Calculated properties

Compound; System; Functional; Remark; High-frequency relative permittivity ε∞ perpendicular to c; High-frequency relative permittivity ε∞ along c
wurtzite GaN with B on 8.33% of the cation sites; (0001) film at +1% biaxial strain, one quasi-random Ga44B4N48 cell; r2SCAN meta-GGA; the same calculation in r2SCAN+rVV10 missed its lab check; 5.45; 5.54
Mg/Hf co-substituted wurtzite-type AlN with cation fractions x_Mg = 12.5% and x_Hf = 12.5% and the dopants segregated into completely filled [0001] columns; no applied stress or strain, modeled with an Al36Mg6Hf6N48 cell; DFT-LDA; the same calculation in r2SCAN+rVV10 missed its lab check; 4.91; 5.17
wurtzite AlN with Zn on 25% of the cation sites and Zr on 25% of the cation sites; stress-free, one quasi-random Al24Zn12Zr12N48 cell; HSE06 hybrid DFT; the same calculation in r2SCAN+rVV10 missed its lab check; 5.34; 5.52
wurtzite AlN with B on 16.7% of the cation sites; (0001) film at +2% biaxial strain, one quasi-random Al40B8N48 cell; r2SCAN meta-GGA; the same calculation in r2SCAN+rVV10 missed its lab check; 4.39; 4.49
wurtzite Al0.75Sc0.25N with Y on 8.33% of the cation sites; (0001) film at +3% biaxial strain, one quasi-random Al32Sc12Y4N48 cell; DFT (PBEsol); the same calculation in r2SCAN+rVV10 missed its lab check; 5.56; 5.92
AlN (wurtzite), Be content 12.5% and Zr content 12.5% of cation sites; 0 GPa, Al36Be6Zr6N48 quasirandom supercell, single configuration; DFT (PBEsol); the same calculation in r2SCAN+rVV10 missed its lab check; 5.28; 5.56
Nd-doped wurtzite AlN with Nd on 8.33% of cation sites; 0 GPa, Al44Nd4N48 quasirandom supercell, single configuration; DFT-LDA; the same calculation in r2SCAN+rVV10 missed its lab check; 4.95; 5.10
Sc-doped wurtzite GaN with Sc on 50% of cation sites; (0001) film, equibiaxial strain -3%, one SQS realization, cell contents Ga24Sc24N48; DFT-LDA; the same calculation in r2SCAN+rVV10 missed its lab check; 6.28; 6.52
wurtzite AlN with Sc on 8.33% of the cation sites; (0001) film at -3% biaxial strain, one quasi-random Al44Sc4N48 cell; DFT (PBEsol); the same calculation in r2SCAN+rVV10 missed its lab check; 4.72; 5.00
wurtzite-type ZnO containing Sc at 4.17% of cation sites and charge-balancing cation vacancies at 2.08% of cation sites; 0 GPa, Zn45Sc2O48 quasirandom supercell, single configuration; DFT (PBEsol); the same calculation in r2SCAN+rVV10 missed its lab check; 4.97; 5.02
AlN (wurtzite), Mg content 33.3% and V content 16.7% of cation sites; 0 GPa, Al24Mg16V8N48 quasirandom supercell, single configuration; HSE06 hybrid DFT; the same calculation in r2SCAN+rVV10 missed its lab check; 5.17; 5.45
AlN in the B4 (wurtzite) structure; relaxed lattice, no epitaxial constraint; DFT-LDA; the same calculation in r2SCAN+rVV10 missed its lab check; 4.44; 4.67
Gd-doped wurtzite AlN with Gd on 33.3% of cation sites; (0001) film, equibiaxial strain +2%, one SQS realization, cell contents Al32Gd16N48; DFT (PBEsol); the same calculation in r2SCAN+rVV10 missed its lab check; 5.96; 6.05
Zn/O co-substituted wurtzite AlN (8.33% of cation sites Zn, 8.33% of anion sites O); 0 GPa, Al44Zn4N44O4 quasirandom supercell, single configuration; r2SCAN+rVV10; this method missed its lab check; 4.19; 4.37
Al0.67Sc0.33N (wurtzite), Ca content 2.08% and Hf content 2.08% of cation sites; 0 GPa, Al30Sc16HfCaN48 quasirandom supercell, single configuration; DFT (PBEsol); the same calculation in r2SCAN+rVV10 missed its lab check; 5.49; 5.81
GaN (wurtzite), Zn content 12.5% and Sn content 12.5% of cation sites; 0 GPa, Ga36Zn6Sn6N48 quasirandom supercell, single configuration; r2SCAN meta-GGA; the same calculation in r2SCAN+rVV10 missed its lab check; 5.99; 6.24